A neutral Rh vacancy (next to 12 Rh) in MoRh7 (Fm-3m, No. 225) (Rh-rich case, periodic cell with 32 atoms) was studied in HSE06 (remark: doubtful: it includes the strain energy of another functional's geometry), where its defect formation energy equals 2.2 eV.
Within r²SCAN+SOC, a Hf-for-Nb substitution in Nb2Ge (I4/mcm, No. 140) (1/16 substitution) is found to have a substitution energy of -0.5 eV.
A (100)-oriented surface of HfZr2Ga2 (P4/mbm, No. 127) (film thickness 10.8 Å) was studied in HSE06, where its work function equals 3.8 eV.
Within r2SCAN, a Zn-for-Ga substitution in BaPd3Ga4 (P4/mmm, No. 123) (1/16 substitution) is found to have a substitution energy of 0.3 eV.
SrCaPb4Sn2Te8 (I4/mmm) was studied in r2SCAN, where its hole mass (harmonic mean over directions) equals 0.162 m_e and its energy of mixing from SrPb2SnTe4 and CaPb2SnTe4 in the P4/mmm structure equals 0.691 meV/atom.
Zr2TiS3Se3 (R3, No. 146) was studied in HSE06+D3, where its lattice constant a equals 6.293 Å, its lattice constant c equals 18.32 Å, its density equals 4.467 g/cm³, its mean distance to the nearest neighbour equals 2.502 Å and its mean distance from Zr to its 6 nearest neighbours equals 2.608 Å.
Within LDA, a neutral Sn-on-Y antisite in Mg2YSnN (P4/mmm) (30-atom cell, from the pure elements) (remark: doubtful: it includes the strain energy of another functional's geometry) is found to have a defect formation energy of 4.1 eV.
A P-for-O substitution in SrRu2O6 (P-31m, No. 162) (1/18 substitution) was studied in r2SCAN, where its substitution energy equals 1.9 eV.